First-principles data

Calculations on BiPdSbO6 (P312) with r2SCAN yield a frequency of the strongest Raman-active phonon of 579 cm^-1, a percent area of the most intense Raman band of 37, a scattering efficiency of the strongest Raman line of 4100 ×10⁻⁹ per cm per sr, a differential Raman cross section per unit volume summed over all lines of 11000 ×10⁻⁹ per cm per sr and an average high-frequency dielectric constant ε∞ of 6.88.
Calculations on SrMg5P4 (P-3m1) with r2SCAN yield a mean vibrational wavenumber of the Sr sublattice of 119 cm^-1, a mean vibrational wavenumber of the Mg sublattice of 234 cm^-1 and a mean vibrational wavenumber of the P sublattice of 243 cm^-1.
Calculations on electron carriers in CuAlGeTe4 (I-4) with HSE06 with spin–orbit coupling yield a thermoelectric power at room temperature and a carrier density of 1e+18 cm⁻³ of -377 μV K⁻¹, a thermoelectric power at room temperature and a carrier density of 1e+19 cm⁻³ of -189 μV K⁻¹ and a thermoelectric power at room temperature and a carrier density of 1e+20 cm⁻³ of -59 μV K⁻¹.
With r2SCAN, we obtain for Hf2Ag (I4/mmm) an energy of the highest-frequency phonon mode of 21 meV.